Within r²SCAN + harmonic transition-state theory, V_O near the a-Al$_{2}$O$_{3}$/bixbyite-In$_{2}$O$_{3}$(001) interface (0.0 Å into the bixbyite In2O3 from interface 1, total charge +2, reaction: H in the O vacancy + H on a nearby anion → the vacancy + H2) (remark: one path at one site in one model; only H's modes are counted; no tunnelling; not checked against measurements) is found to have a kinetic isotope effect on the forward rate, hydrogen over deuterium (at 125 °C) of 1.9, a kinetic isotope effect on the forward rate, hydrogen over deuterium (at 400 °C) of 1.6, a kinetic isotope effect on the reverse rate, hydrogen over deuterium (at 125 °C) of 1.3 and a kinetic isotope effect on the reverse rate, hydrogen over deuterium (at 400 °C) of 1.5. Within r²SCAN + harmonic transition-state theory, defect-free O site near the all-amorphous interface of HfO$_{2}$ on InGa$_{3}$Zn$_{2}$O$_{8}$ (2.6 Å into the amorphous InGa3Zn2O8 from interface 2, total charge +1, reaction: O-H → H on another O, sought towards the channel's middle) (remark: one path at one site in one model; only H's modes are counted, with one too many at the saddle; no tunnelling; not checked against measurements) is found to have a kinetic isotope effect on the forward rate, hydrogen over deuterium (at 125 °C) of 2.3 and a kinetic isotope effect on the forward rate, hydrogen over deuterium (at 400 °C) of 1.6. V_O near the a-SiO$_{2}$/a-InGaZnO$_{4}$ interface (2.2 Å into the amorphous InGaZnO4 from interface 2, total charge 0, reaction: the O vacancy + H2 → 2 H on its cations) was studied in r²SCAN + harmonic transition-state theory (remark: one path at one site in one model; an end point may not be fully relaxed; only H's modes are counted; no tunnelling; not checked against measurements), where its kinetic isotope effect on the forward rate, hydrogen over deuterium (at 125 °C) equals 3.6 and its kinetic isotope effect on the forward rate, hydrogen over deuterium (at 400 °C) equals 2.5. an unsaturated bond on a Si atom bonded to three N atoms, close to the interface of Si$_{3}$N$_{4}$ on the polar faces of GaN (1.0 Å into the amorphous Si3N4 from interface 2, the N face, (000-1), of GaN against Si3N4, total charge 0, reaction: Si• + H2O → Si-OH + H) was studied in r²SCAN + harmonic transition-state theory (remark: one path at one site in one model; the released atom ends up bonded, not free; only H's modes are counted, with one too many at the saddle; no tunnelling; not checked against measurements), where its kinetic isotope effect on the forward rate, hydrogen over deuterium (at 125 °C) equals 1.1 and its kinetic isotope effect on the forward rate, hydrogen over deuterium (at 400 °C) equals 1.1. dangling bond on a silicon atom with two nitrogen and one oxygen nearest neighbors, in the vicinity of the Si$_{2}$N$_{2}$O/Si(001) interface (3.5 Å into the amorphous Si2N2O from interface 1, total charge 0, reaction: Si-H + H′2 → Si-H′ + HH′) was studied in r²SCAN + harmonic transition-state theory (remark: one path at one site in one model; only H's modes are counted; no tunnelling; not checked against measurements), where its kinetic isotope effect on the forward rate, hydrogen over deuterium (at 125 °C) equals 2.3, its kinetic isotope effect on the forward rate, hydrogen over deuterium (at 400 °C) equals 2.1, its kinetic isotope effect on the reverse rate, hydrogen over deuterium (at 125 °C) equals 1.8 and its kinetic isotope effect on the reverse rate, hydrogen over deuterium (at 400 °C) equals 1.9. Within r²SCAN + harmonic transition-state theory, defect-free O site near the all-amorphous interface of HfO$_{2}$ on InGaZnO$_{4}$ (1.8 Å into the amorphous HfO2 from interface 1, total charge +1, reaction: O-H → H on another O, sought towards the channel's middle) (remark: one path at one site in one model; only H's modes are counted; no tunnelling; not checked against measurements) is found to have a kinetic isotope effect on the forward rate, hydrogen over deuterium (at 125 °C) of 3.7, a kinetic isotope effect on the forward rate, hydrogen over deuterium (at 400 °C) of 2.3, a kinetic isotope effect on the reverse rate, hydrogen over deuterium (at 125 °C) of 3.9 and a kinetic isotope effect on the reverse rate, hydrogen over deuterium (at 400 °C) of 2.4. a Si dangling bond (backed by two Ge and one Si) near the interface of HfO2/SiO2 on Si0.75Ge0.25(001) strained to Si (0.6 Å into the Si0.75Ge0.25 from interface 4, the lower (001) face of Si0.75Ge0.25 against SiO2, total charge 0, reaction: Si-H → H in one of that atom's back bonds) was studied in r²SCAN + harmonic transition-state theory (remark: one path at one site in one model; only H's modes are counted; no tunnelling; the same calculation in HSE06 missed its lab check), where its kinetic isotope effect on the forward rate, hydrogen over deuterium (at 125 °C) equals 1.8, its kinetic isotope effect on the forward rate, hydrogen over deuterium (at 400 °C) equals 1.6, its kinetic isotope effect on the reverse rate, hydrogen over deuterium (at 125 °C) equals 1.4 and its kinetic isotope effect on the reverse rate, hydrogen over deuterium (at 400 °C) equals 1.4. Within r²SCAN + harmonic transition-state theory, V_O near the a-Al$_{2}$O$_{3}$/a-InGaZnO$_{4}$ interface (6.4 Å into the amorphous InGaZnO4 from interface 1, total charge +2, reaction: H in the O vacancy + H on a nearby anion → the vacancy + H2) (remark: one path at one site in one model; only H's modes are counted; no tunnelling; not checked against measurements) is found to have a kinetic isotope effect on the forward rate, hydrogen over deuterium (at 125 °C) of 2.6, a kinetic isotope effect on the forward rate, hydrogen over deuterium (at 400 °C) of 1.9, a kinetic isotope effect on the reverse rate, hydrogen over deuterium (at 125 °C) of 2.1 and a kinetic isotope effect on the reverse rate, hydrogen over deuterium (at 400 °C) of 1.9. Within r²SCAN + harmonic transition-state theory, a Si dangling bond (backed by two Si and one Ge, a centre of the Pb family) near the interface of SiO$_{2}$ on biaxially strained Si$_{0.75}$Ge$_{0.25}$(001) (in-plane lattice constant of Si) (0.9 Å into the Si0.75Ge0.25 from interface 1, total charge 0, reaction: Si-H → bare Si + H on a nearby anion) (remark: one path at one site in one model; only H's modes are counted; no tunnelling; the same calculation in HSE06 missed its lab check) is found to have a kinetic isotope effect on the forward rate, hydrogen over deuterium (at 125 °C) of 2.1 and a kinetic isotope effect on the forward rate, hydrogen over deuterium (at 400 °C) of 1.7. a Ge dangling bond (backed by two Si and one Ge) near the interface of SiO2 on relaxed Si0.25Ge0.75(001) (0.9 Å into the Si0.25Ge0.75 from interface 1, total charge 0, reaction: Ge• + H2 → Ge-H + H) was studied in r²SCAN + harmonic transition-state theory (remark: one path at one site in one model; the released atom ends up bonded, not free; only H's modes are counted; no tunnelling; the same calculation in HSE06 missed its lab check), where its kinetic isotope effect on the forward rate, hydrogen over deuterium (at 125 °C) equals 4.5 and its kinetic isotope effect on the forward rate, hydrogen over deuterium (at 400 °C) equals 2.9. O vacancy close to the Si(001)/Si$_{4}$O$_{5}$N$_{2}$ interface (4.7 Å into the amorphous Si4O5N2 from interface 1, total charge 0, reaction: among the atoms of Si-Si + H2O, a step that breaks O-H and forms Si-H) was studied in r²SCAN + harmonic transition-state theory (remark: one path at one site in one model; a more direct path may be much lower; may include a change elsewhere in the stack; only H's modes are counted, with one too many at the saddle; no tunnelling; not checked against measurements), where its kinetic isotope effect on the forward rate, hydrogen over deuterium (at 125 °C) equals 1.2, its kinetic isotope effect on the forward rate, hydrogen over deuterium (at 400 °C) equals 1.1, its kinetic isotope effect on the reverse rate, hydrogen over deuterium (at 125 °C) equals 0.7 and its kinetic isotope effect on the reverse rate, hydrogen over deuterium (at 400 °C) equals 0.8. Within r²SCAN + harmonic transition-state theory, a Si dangling bond (backed by three Si, a centre of the Pb family) near the interface of SiO2 on Si(001) (model 2) (1.1 Å into the Si from interface 1, total charge 0, reaction: Si• + H2 → Si-H + H) (remark: one path at one site in one model; the released atom ends up bonded, not free; only H's modes are counted; no tunnelling; the same calculation in HSE06 missed its lab check) is found to have a kinetic isotope effect on the forward rate, hydrogen over deuterium (at 125 °C) of 4.5 and a kinetic isotope effect on the forward rate, hydrogen over deuterium (at 400 °C) of 2.9.